{"compound": "wurtzite Al₀.₈₃Sc₀.₁₇N with 4.17% In on the cation sublattice", "system": "0 GPa, Al₃₈Sc₈In₂N₄₈ quasirandom supercell, single configuration, one polar domain", "method": "r2SCAN+rVV10", "remark": "not checked against measurements", "e33 [C/m²]": 1.85, "e31 [C/m²]": -0.67, "e15 [C/m²]": -0.31, "clamped-film piezoelectric coefficient e31,f [C/m²]": -1.46}
{"compound": "wurtzite-structure AlN containing 8.33 at.% calcium and 8.33 at.% silicon relative to total cations", "system": "(0001) film, equibiaxial strain -2%, one SQS realization (Al₄₀Ca₄Si₄N₄₈), single polarization domain", "method": "DFT (r2SCAN)", "remark": "not checked against measurements", "e33 [C/m²]": 1.08, "e31 [C/m²]": -0.61, "e15 [C/m²]": -0.51, "clamped-film piezoelectric coefficient e31,f [C/m²]": -0.93}
{"compound": "O-substituted wurtzite Al₀.₇₅Sc₀.₂₅N (anion-site fraction 6.25%) with compensating cation vacancies (cation-site fraction 2.08%)", "system": "(0001) film, equibiaxial strain +2%, one SQS realization (Al₃₅Sc₁₂N₄₅O₃), single polarization domain", "method": "DFT (LDA)", "remark": "not checked against measurements", "e33 [C/m²]": 2.88, "e31 [C/m²]": -0.64, "e15 [C/m²]": -0.17, "clamped-film piezoelectric coefficient e31,f [C/m²]": -2.62}
{"compound": "column-ordered wurtzite AlN with dopants occupying complete c-axis columns (Mg on 12.5% and Hf on 12.5% of all cation sites)", "system": "Al₃₆Mg₆Hf₆N₄₈ supercell, zero stress, monodomain", "method": "r2SCAN+rVV10", "remark": "not checked against measurements", "e33 [C/m²]": 2.05, "e31 [C/m²]": -0.72, "e15 [C/m²]": -0.27, "clamped-film piezoelectric coefficient e31,f [C/m²]": -1.55}
{"compound": "wurtzite Al₀.₆₇Sc₀.₃₃N with 16.7% La on the cation sublattice", "system": "(0001) film, equibiaxial strain -2%, one SQS realization (Al₂₄Sc₁₆La₈N₄₈), single polarization domain", "method": "DFT (LDA)", "remark": "not checked against measurements", "e33 [C/m²]": 1.90, "e31 [C/m²]": -0.84, "e15 [C/m²]": -0.71, "clamped-film piezoelectric coefficient e31,f [C/m²]": -1.96}
{"compound": "polar o-Hf₀.₅Zr₀.₅O₂ with 6.25% of the cations replaced by Dy and 1.56% of the O sites left vacant as compensation", "system": "cell and ions relaxed to zero stress, single Hf₁₅Zr₁₅Dy₂O₆₃ SQS cell, single-domain state, 1 along the long axis, 3 along P measured from the fluorite phase", "method": "r2SCAN+rVV10", "remark": "not checked against measurements", "e33 [C/m²]": -1.46, "e31 [C/m²]": -1.31, "e32 [C/m²]": -1.60, "e15 [C/m²]": -0.19, "e24 [C/m²]": 0.65}
{"compound": "polar orthorhombic (Pca21) ZrO2 with Mg on 6.25% of the cation sites and compensating vacancies on 3.12% of the O sites", "system": "(001) film at 0% biaxial strain, one quasi-random Zr30Mg2O62 cell, single domain, axis 1 the long one and 3 along the polarization as counted from fluorite", "method": "DFT (PBEsol)", "remark": "not checked against measurements", "e33 [C/m²]": -0.38, "e31 [C/m²]": 1.03, "e32 [C/m²]": -1.31, "e15 [C/m²]": 0.13, "e24 [C/m²]": 1.08}
{"compound": "wurtzite Al₀.₆₇Sc₀.₃₃N with 16.7% Y on the cation sublattice", "system": "(0001) film, equibiaxial strain -1%, one SQS realization (Al₂₄Sc₁₆Y₈N₄₈), single polarization domain", "method": "r2SCAN+rVV10", "remark": "not checked against measurements", "e33 [C/m²]": 2.62, "e31 [C/m²]": -0.83, "e15 [C/m²]": -0.32, "clamped-film piezoelectric coefficient e31,f [C/m²]": -2.73}
{"compound": "wurtzite AlN with Li on 4.17% of the cation sites and Hf on 8.33% of the cation sites", "system": "stress-free, one quasi-random Al42Hf4Li2N48 cell, single domain", "method": "DFT (PBEsol)", "remark": "not checked against measurements", "e33 [C/m²]": 1.91, "e31 [C/m²]": -0.67, "e15 [C/m²]": -0.33, "clamped-film piezoelectric coefficient e31,f [C/m²]": -1.44}
{"compound": "wurtzite Al₀.₇₅Sc₀.₂₅N with 8.33% Ga on the cation sublattice", "system": "(0001) film, equibiaxial strain +1%, one SQS realization (Al₃₂Sc₁₂Ga₄N₄₈), single polarization domain", "method": "r2SCAN+rVV10", "remark": "not checked against measurements", "e33 [C/m²]": 2.42, "e31 [C/m²]": -0.66, "e15 [C/m²]": -0.21, "clamped-film piezoelectric coefficient e31,f [C/m²]": -1.98}
{"compound": "wurtzite GaN with Mg on 8.33% of the cation sites and Si on 8.33% of the cation sites", "system": "stress-free, one quasi-random Ga40Mg4Si4N48 cell, single domain", "method": "r2SCAN+rVV10", "remark": "not checked against measurements", "e33 [C/m²]": 0.81, "e31 [C/m²]": -0.45, "e15 [C/m²]": -0.31, "clamped-film piezoelectric coefficient e31,f [C/m²]": -0.66}
{"compound": "polar orthorhombic (Pca21) Hf0.75Zr0.25O2 with Ga on 6.25% of the cation sites and compensating vacancies on 1.56% of the O sites", "system": "stress-free, one quasi-random Hf23Zr7Ga2O63 cell, single domain, axis 1 the long one and 3 along the polarization as counted from fluorite", "method": "DFT (r2SCAN)", "remark": "not checked against measurements", "e33 [C/m²]": -1.23, "e31 [C/m²]": -2.08, "e32 [C/m²]": -1.59, "e15 [C/m²]": -0.37, "e24 [C/m²]": 0.78}
{"compound": "aluminum-substituted HfO₂ in the ferroelectric o-phase (Pca21) with a cation doping level of 6.25%, a compensating vacancy concentration of 1.56% of O sites and sequential dopant filling of adjacent (001) cation layers", "system": "zero external stress, Hf₃₀Al₂O₆₃ periodic cell, one domain, index 1 for the long axis and 3 for the polar axis, pointing along P relative to fluorite", "method": "DFT (LDA)", "remark": "not checked against measurements", "e33 [C/m²]": -1.36, "e31 [C/m²]": -1.45, "e32 [C/m²]": -1.30, "e15 [C/m²]": -0.17, "e24 [C/m²]": 0.71}
{"compound": "wurtzite Al₀.₇₅Sc₀.₂₅N with silicon substituted on 18.8% of cation sites and a compensating cation-vacancy concentration of 6.25% of cation sites", "system": "0 GPa, Al₂₄Sc₁₂Si₉N₄₈ quasirandom supercell, single configuration, one polar domain", "method": "DFT (PBEsol)", "remark": "not checked against measurements", "e33 [C/m²]": 2.95, "e31 [C/m²]": -0.65, "e15 [C/m²]": -0.20, "clamped-film piezoelectric coefficient e31,f [C/m²]": -2.44}
{"compound": "polar orthorhombic Hf₀.₅Zr₀.₅O₂ with Ce substituting for 6.25% of the cations", "system": "film orientation (111), biaxial strain +2%, alloy model: one Hf₁₅Zr₁₅Ce₂O₆₄ SQS, domain state: single, tensor axes: 1 = long axis, 3 = P direction from the fluorite reference", "method": "DFT (LDA)", "remark": "not checked against measurements", "e33 [C/m²]": -1.49, "e31 [C/m²]": -1.70, "e32 [C/m²]": -1.61, "e15 [C/m²]": -0.22, "e24 [C/m²]": 0.78}
{"compound": "polar o-HfO₂ with 12.5% of the cations replaced by Y and 3.12% of the O sites left vacant as compensation", "system": "film orientation (001), biaxial strain 0%, alloy model: one Hf₂₈Y₄O₆₂ SQS, domain state: single, tensor axes: 1 = long axis, 3 = P direction from the fluorite reference", "method": "r2SCAN+rVV10", "remark": "not checked against measurements", "e33 [C/m²]": -0.79, "e31 [C/m²]": -0.26, "e32 [C/m²]": -1.06, "e15 [C/m²]": 0.18, "e24 [C/m²]": 0.63}
{"compound": "polar o-ZrO₂ with 6.25% of the cations replaced by Lu and 1.56% of the O sites left vacant as compensation", "system": "film orientation (111), biaxial strain -2%, alloy model: one Zr₃₀Lu₂O₆₃ SQS, domain state: single, tensor axes: 1 = long axis, 3 = P direction from the fluorite reference", "method": "DFT (LDA)", "remark": "not checked against measurements", "e33 [C/m²]": -2.19, "e31 [C/m²]": -0.39, "e32 [C/m²]": -1.84, "e15 [C/m²]": -0.01, "e24 [C/m²]": 0.83}
{"compound": "wurtzite GaN with 8.33% Lu on the cation sublattice", "system": "(0001) film, equibiaxial strain +2%, one SQS realization (Ga₄₄Lu₄N₄₈), single polarization domain", "method": "DFT (r2SCAN)", "remark": "not checked against measurements", "e33 [C/m²]": 1.32, "e31 [C/m²]": -0.29, "e15 [C/m²]": -0.16, "clamped-film piezoelectric coefficient e31,f [C/m²]": -0.71}
{"compound": "polar o-Hf₀.₅Zr₀.₅O₂ with 3.12% of the cations replaced by Ca and 1.56% of the O sites left vacant as compensation", "system": "film orientation (001), biaxial strain -2%, alloy model: one Zr₁₆Hf₁₅CaO₆₃ SQS, domain state: single, tensor axes: 1 = long axis, 3 = P direction from the fluorite reference", "method": "DFT (LDA)", "remark": "not checked against measurements; functionals disagree widely", "e33 [C/m²]": -0.96}
{"compound": "wurtzite GaN with 4.17% Er on the cation sublattice", "system": "0 GPa, Ga₄₆Er₂N₄₈ quasirandom supercell, single configuration, one polar domain", "method": "DFT (r2SCAN)", "remark": "not checked against measurements", "e33 [C/m²]": 0.82, "e31 [C/m²]": -0.43, "e15 [C/m²]": -0.29, "clamped-film piezoelectric coefficient e31,f [C/m²]": -0.65}
{"compound": "polar o-Hf₀.₅Zr₀.₅O₂ with 12.5% of the cations replaced by Al and 3.12% of the O sites left vacant as compensation", "system": "cell and ions relaxed to zero stress, single Hf₁₄Zr₁₄Al₄O₆₂ SQS cell, single-domain state, 1 along the long axis, 3 along P measured from the fluorite phase", "method": "DFT (PBEsol)", "remark": "not checked against measurements; a more distorted form of the stress-free polar phase is lower; linear only in small strains", "e33 [C/m²]": -2.72, "e31 [C/m²]": -1.08, "e32 [C/m²]": -1.52, "e15 [C/m²]": -0.21, "e24 [C/m²]": 0.63}
{"compound": "wurtzite-structure GaN containing 16.7 at.% calcium and 16.7 at.% hafnium relative to total cations", "system": "(0001) film, equibiaxial strain -2%, one SQS realization (Ga₃₂Ca₈Hf₈N₄₈), single polarization domain", "method": "DFT (r2SCAN)", "remark": "not checked against measurements", "e33 [C/m²]": 0.79, "e31 [C/m²]": -0.67, "e15 [C/m²]": -0.42, "clamped-film piezoelectric coefficient e31,f [C/m²]": -1.02}
{"compound": "polar o-ZrO₂ with 6.25% of the cations replaced by Pr and 1.56% of the O sites left vacant as compensation", "system": "cell and ions relaxed to zero stress, single Zr₃₀Pr₂O₆₃ SQS cell, single-domain state, 1 along the long axis, 3 along P measured from the fluorite phase", "method": "DFT (LDA)", "remark": "not checked against measurements", "e33 [C/m²]": -1.88, "e31 [C/m²]": -1.02, "e32 [C/m²]": -1.74, "e15 [C/m²]": -0.15, "e24 [C/m²]": 0.76}
{"compound": "wurtzite AlN with 25% B on the cation sublattice", "system": "0 GPa, Al₃₆B₁₂N₄₈ quasirandom supercell, single configuration, one polar domain", "method": "r2SCAN+rVV10", "remark": "not checked against measurements", "e33 [C/m²]": 1.05, "e31 [C/m²]": -0.68, "e15 [C/m²]": -0.14, "clamped-film piezoelectric coefficient e31,f [C/m²]": -1.00}
{"compound": "polar orthorhombic (Pca21) ZrO2 with Sc on 6.25% of the cation sites and compensating vacancies on 1.56% of the O sites", "system": "(111) film at -2% biaxial strain, one quasi-random Zr30Sc2O63 cell, single domain, axis 1 the long one and 3 along the polarization as counted from fluorite", "method": "r2SCAN+rVV10", "remark": "not checked against measurements", "e33 [C/m²]": -1.89, "e31 [C/m²]": -0.87, "e32 [C/m²]": -1.90, "e15 [C/m²]": -0.11, "e24 [C/m²]": 0.75}
{"compound": "wurtzite GaN with 25% La on the cation sublattice", "system": "0 GPa, Ga₃₆La₁₂N₄₈ quasirandom supercell, single configuration, one polar domain", "method": "DFT (LDA)", "remark": "not checked against measurements", "e33 [C/m²]": 1.18, "e31 [C/m²]": -0.85, "e15 [C/m²]": -0.60, "clamped-film piezoelectric coefficient e31,f [C/m²]": -1.35}
{"compound": "wurtzite Al₀.₇₅Sc₀.₂₅N with 8.33% B on the cation sublattice", "system": "(0001) film, equibiaxial strain 0%, one SQS realization (Al₃₂Sc₁₂B₄N₄₈), single polarization domain", "method": "DFT (r2SCAN)", "remark": "not checked against measurements", "e33 [C/m²]": 2.15, "e31 [C/m²]": -0.57, "e15 [C/m²]": -0.25, "clamped-film piezoelectric coefficient e31,f [C/m²]": -1.63}
{"compound": "orthorhombic Pca2_1 HfO₂ with La and Ti on 12.5% and 6.25% of the cation sites and compensating V_O on 3.12% of the O sites", "system": "cell and ions relaxed to zero stress, single Hf₂₆La₄Ti₂O₆₂ SQS cell, single-domain state, 1 along the long axis, 3 along P measured from the fluorite phase", "method": "hybrid DFT (HSE06)", "remark": "not checked against measurements; the polar phase is strongly distorted; functionals disagree widely", "e33 [C/m²]": -1.08}
{"compound": "polar o-phase ZrO₂ with Ge replacing 12.5% of the cations plane by plane, in adjacent cation planes normal to its a axis", "system": "zero external stress, Zr₂₈Ge₄O₆₄ periodic cell, one domain, index 1 for the long axis and 3 for the polar axis, pointing along P relative to fluorite", "method": "hybrid DFT (HSE06)", "remark": "not checked against measurements", "e33 [C/m²]": -1.22, "e31 [C/m²]": -1.88, "e32 [C/m²]": -1.53, "e15 [C/m²]": -0.27, "e24 [C/m²]": 0.70}
{"compound": "wurtzite Al₀.₈₃Sc₀.₁₇N with charge-compensating vacancies on 2.08% of cation sites and 2.08% of N sites", "system": "0 GPa, Al₃₉Sc₈N₄₇ quasirandom supercell, single configuration, one polar domain", "method": "hybrid DFT (HSE06)", "e33 [C/m²]": 2.07, "e31 [C/m²]": -0.61, "e15 [C/m²]": -0.27, "clamped-film piezoelectric coefficient e31,f [C/m²]": -1.56}
{"compound": "polar orthorhombic Hf₀.₅Zr₀.₅O₂ with Ge substituting for 6.25% of the cations", "system": "film orientation (111), biaxial strain 0%, alloy model: one Hf₁₅Zr₁₅Ge₂O₆₄ SQS, domain state: single, tensor axes: 1 = long axis, 3 = P direction from the fluorite reference", "method": "DFT (r2SCAN)", "remark": "not checked against measurements", "e33 [C/m²]": -1.83, "e31 [C/m²]": -2.89, "e32 [C/m²]": -1.88, "e15 [C/m²]": -0.57, "e24 [C/m²]": 0.79}
{"compound": "orthorhombic Pca2_1 HfO₂ with Gd and Ti on 6.25% and 3.12% of the cation sites and compensating V_O on 1.56% of the O sites", "system": "cell and ions relaxed to zero stress, single Hf₂₉Gd₂TiO₆₃ SQS cell, single-domain state, 1 along the long axis, 3 along P measured from the fluorite phase", "method": "DFT (LDA)", "remark": "not checked against measurements", "e33 [C/m²]": -1.20, "e31 [C/m²]": -0.99, "e32 [C/m²]": -1.16, "e15 [C/m²]": -0.07, "e24 [C/m²]": 0.78}